crystal	case	functional	remark	result
amorphous indium gallium oxide with an atomic In:Ga ratio of 1:2	In atom (bonded to 6 O; 3.90 Å from the defect) at an O vacancy (charge +2; the missing O was bonded to 2 Ga; nearest metals Ga at 1.9 Å, Ga at 2.7 Å, Ga at 2.8 Å, In at 2.8 Å and Ga at 3.1 Å)	r²SCAN	such values missed their lab check, which had only other elements; a learned potential made the glass	¹¹⁵In quadrupolar coupling constant C_Q 160 MHz; EFG tensor asymmetry 0.17
amorphous In-Ga oxide (In:Ga = 3:1)	In atom (bonded to 6 O; 3.17 Å from the defect) at interstitial H (charge +1; as a hydroxyl; nearest metals Ga at 2.4 Å, In at 2.6 Å, In at 2.7 Å, In at 2.9 Å and In at 3.1 Å)	LAK on r2SCAN geometries	such values missed their lab check, which had only other elements; a learned potential made the glass	¹¹⁵In quadrupolar coupling constant C_Q 148 MHz
amorphous In-Zn oxide (In:Zn = 2:1)	In atom (bonded to 5 O; 2.43 Å from the defect) at an O vacancy (charge +2; the missing O was bonded to 4 In and 1 Zn; nearest metals Zn at 2.3 Å, In at 2.4 Å, In at 2.4 Å, In at 2.5 Å and In at 2.8 Å)	r²SCAN	such values missed their lab check, which had only other elements; a learned potential made the glass; includes a lasting rearrangement of the glass; the sign means little, as η is near 1	¹¹⁵In quadrupolar coupling constant C_Q -293 MHz; EFG tensor asymmetry 0.95
amorphous In-Ga-Zn oxide (In:Ga:Zn = 3:1:1)	In atom (bonded to 6 O at 2.10 to 2.26 Å), defect-free, quenched sample 7	HSE06 on r2SCAN geometries	such values missed their lab check, which had only other elements; a learned potential made the glass	¹¹⁵In quadrupolar coupling constant C_Q 157 MHz
amorphous InGaZnO_x (In/Ga/Zn molar ratio 2/1/2)	In atom (bonded to 6 O at 2.14 to 2.20 Å), non-defective cell, melt-quench realization 5	HSE06 on r2SCAN geometries	such values missed their lab check, which had only other elements; a learned potential made the glass	¹¹⁵In quadrupolar coupling constant C_Q 30 MHz
amorphous InGaZnO_x (In/Ga/Zn molar ratio 3/2/1)	In atom (neighbours O at 2.04, 2.13, 2.22, 2.43 and 2.60 Å; H at 1.79 Å; nearest metal Ga at 3.14 Å; 1.79 Å from the defect) at interstitial H (charge -1; as H on metal; nearest metals In at 1.8 Å, Ga at 1.9 Å, Ga at 2.3 Å, In at 2.6 Å and Ga at 3.7 Å)	LAK on r2SCAN geometries	such values missed their lab check, which had only other elements; a learned potential made the glass; usually not the lowest form at this charge; includes a lasting rearrangement of the glass	¹¹⁵In quadrupolar coupling constant C_Q -364 MHz; EFG tensor asymmetry 0.51
amorphous indium zinc oxide with an atomic In:Zn ratio of 1:1	In atom (bonded to 5 O at 2.08 to 2.19 Å), non-defective cell, melt-quench realization 5	HSE06 on r2SCAN geometries	such values missed their lab check, which had only other elements; a learned potential made the glass	¹¹⁵In quadrupolar coupling constant C_Q 185 MHz
amorphous In-Zn oxide (In:Zn = 1:2)	In atom (bonded to 6 O; 2.60 Å from the defect) at interstitial H (charge +1; as a hydroxyl; nearest metals Zn at 2.4 Å, Zn at 2.5 Å, Zn at 2.5 Å, In at 2.6 Å and Zn at 2.6 Å)	HSE06 on r2SCAN geometries	such values missed their lab check, which had only other elements; a learned potential made the glass	¹¹⁵In quadrupolar coupling constant C_Q 185 MHz
amorphous In2O3	In atom (bonded to 6 O at 2.11 to 2.32 Å), defect-free, quenched sample 7	r²SCAN	such values missed their lab check, which had only other elements; a learned potential made the glass; the sign means little, as η is near 1	¹¹⁵In quadrupolar coupling constant C_Q -195 MHz; EFG tensor asymmetry 0.96
amorphous indium gallium oxide with an atomic In:Ga ratio of 1:1	In atom (bonded to 5 O at 2.08 to 2.24 Å), non-defective cell, melt-quench realization 7	r²SCAN	such values missed their lab check, which had only other elements; a learned potential made the glass; the sign means little, as η is near 1	¹¹⁵In quadrupolar coupling constant C_Q 233 MHz; EFG tensor asymmetry 0.95
amorphous InGaZnO_x (In/Ga/Zn molar ratio 2/3/1)	In atom (bonded to 5 O; 2.62 Å from the defect) at interstitial H (charge -1; as a hydroxyl; nearest metals In at 2.6 Å, Ga at 2.8 Å, In at 2.9 Å, Ga at 3.0 Å and In at 3.1 Å)	HSE06 on r2SCAN geometries	such values missed their lab check, which had only other elements; a learned potential made the glass; metals trap two of the electrons, and in HSE06 such forms are almost never as stable as charge +1; includes a lasting rearrangement of the glass	¹¹⁵In quadrupolar coupling constant C_Q 171 MHz
amorphous InGaZnO_x (In/Ga/Zn molar ratio 4/1/1)	In atom (bonded to 5 O at 2.08 to 2.17 Å), non-defective cell, melt-quench realization 5	HSE06 on r2SCAN geometries	such values missed their lab check, which had only other elements; a learned potential made the glass	¹¹⁵In quadrupolar coupling constant C_Q 390 MHz
amorphous InGaZnO_x (In/Ga/Zn molar ratio 5/1/6)	In atom (bonded to 6 O; 2.97 Å from the defect) at interstitial H (charge +1; as a hydroxyl; nearest metals In at 2.4 Å, Zn at 2.5 Å, In at 2.6 Å, In at 2.7 Å and In at 3.0 Å)	HSE06 on r2SCAN geometries	such values missed their lab check, which had only other elements; a learned potential made the glass	¹¹⁵In quadrupolar coupling constant C_Q -149 MHz
amorphous InGaZnO_x (In/Ga/Zn molar ratio 5/1/3)	In atom (bonded to 5 O and 1 H; to 6 O without the defect; 2.04 Å from the defect) at an O vacancy holding one H (charge +1; as H on metal; the missing O was bonded to 4 In; nearest metals In at 2.0 Å, In at 2.0 Å, In at 2.3 Å, In at 3.6 Å and In at 3.6 Å)	HSE06 on r2SCAN geometries	such values missed their lab check, which had only other elements; a learned potential made the glass	¹¹⁵In quadrupolar coupling constant C_Q -182 MHz
amorphous indium zinc oxide with an atomic In:Zn ratio of 5:1	In atom (bonded to 6 O at 2.18 to 2.29 Å), non-defective cell, melt-quench realization 4	r²SCAN	such values missed their lab check, which had only other elements; a learned potential made the glass	¹¹⁵In quadrupolar coupling constant C_Q -104 MHz; EFG tensor asymmetry 0.35
amorphous indium gallium oxide with an atomic In:Ga ratio of 2:1	In atom (bonded to 6 O at 2.09 to 2.58 Å), non-defective cell, melt-quench realization 6	HSE06 on r2SCAN geometries	such values missed their lab check, which had only other elements; a learned potential made the glass	¹¹⁵In quadrupolar coupling constant C_Q 260 MHz
amorphous InGaZnO_x (In/Ga/Zn molar ratio 10/1/1)	In atom (bonded to 6 O; 3.72 Å from the defect) at an O vacancy holding two H (charge +2; as one H on metal and a hydroxyl; the missing O was bonded to 2 Ga and 1 Zn; nearest metals Ga at 1.8 Å, Zn at 1.9 Å, Ga at 2.8 Å, Ga at 3.2 Å and In at 3.5 Å)	r²SCAN	such values missed their lab check, which had only other elements; a learned potential made the glass	¹¹⁵In quadrupolar coupling constant C_Q 182 MHz; EFG tensor asymmetry 0.45
amorphous InGaZnO_x (In/Ga/Zn molar ratio 1/3/6)	In atom (bonded to 5 O; to 6 O without the defect; 2.45 Å from the defect) at an O vacancy (charge 0; the missing O was bonded to 3 In and 1 Zn; nearest metals In at 2.0 Å, Zn at 2.4 Å, In at 2.5 Å, In at 2.5 Å and In at 3.0 Å)	r²SCAN	such values missed their lab check, which had only other elements; a learned potential made the glass; it may ionize in a larger cell	¹¹⁵In quadrupolar coupling constant C_Q -194 MHz; EFG tensor asymmetry 0.86
amorphous InGaZnO_x (In/Ga/Zn molar ratio 2/1/3)	In atom (bonded to 6 O at 2.09 to 2.47 Å), non-defective cell, melt-quench realization 6	r²SCAN	such values missed their lab check, which had only other elements; a learned potential made the glass; the sign means little, as η is near 1	¹¹⁵In quadrupolar coupling constant C_Q 125 MHz; EFG tensor asymmetry 0.92
amorphous InGaZnO_x (In/Ga/Zn molar ratio 1/2/1)	In atom (bonded to 5 O; 3.78 Å from the defect) at interstitial H (charge +1; as a hydroxyl; nearest metals Zn at 2.4 Å, Ga at 2.5 Å, In at 2.7 Å, Zn at 2.8 Å and Zn at 2.9 Å)	LAK on r2SCAN geometries	such values missed their lab check, which had only other elements; a learned potential made the glass	¹¹⁵In quadrupolar coupling constant C_Q 294 MHz
amorphous indium zinc oxide with an atomic In:Zn ratio of 1:5	In atom (with a share of the trapped electrons; neighbours O at 2.13, 2.29 and 2.35 Å; nearest metal Zn at 2.95 Å; 1.5 Å from the defect) at an O vacancy (charge 0; the missing O was bonded to 2 In and 2 Zn; nearest metals In at 1.5 Å, Zn at 2.0 Å, In at 2.5 Å, Zn at 2.5 Å and Zn at 3.3 Å)	r²SCAN	such values missed their lab check, which had only other elements; a learned potential made the glass; includes a lasting rearrangement of the glass	¹¹⁵In quadrupolar coupling constant C_Q -345 MHz; EFG tensor asymmetry 0.41
amorphous InGaZnO4 (cooled at 3 K/ps)	In atom (with a share of the trapped electrons; neighbours O at 2.09, 2.17 and 2.18 Å; nearest metal In at 2.84 Å; 2.15 Å from the defect) at an O vacancy holding one H (charge -1; as H on metal; the missing O was bonded to 2 In and 2 Zn; nearest metals In at 1.7 Å, Zn at 1.9 Å, In at 2.1 Å, Zn at 2.4 Å and Ga at 3.4 Å)	r²SCAN	such values missed their lab check, which had only other elements; a learned potential made the glass; it may ionize in a larger cell; metals trap two of the electrons, and in HSE06 such forms are almost never as stable as charge +1	¹¹⁵In quadrupolar coupling constant C_Q 321 MHz; EFG tensor asymmetry 0.70
amorphous In-Zn oxide (In:Zn = 1:3)	In atom (bonded to 5 O at 2.09 to 2.31 Å), defect-free, quenched sample 6	HSE06 on r2SCAN geometries	such values missed their lab check, which had only other elements; a learned potential made the glass	¹¹⁵In quadrupolar coupling constant C_Q -196 MHz
amorphous InGaZnO_x (In/Ga/Zn molar ratio 1/4/1)	In atom (bonded to 5 O; 2.44 Å from the defect) at an O vacancy holding one H (charge +1; as H on metal; the missing O was bonded to 1 In and 2 Ga; nearest metals Ga at 1.8 Å, Ga at 1.9 Å, In at 2.4 Å, Ga at 3.2 Å and Ga at 3.5 Å)	LAK on r2SCAN geometries	such values missed their lab check, which had only other elements; a learned potential made the glass	¹¹⁵In quadrupolar coupling constant C_Q 279 MHz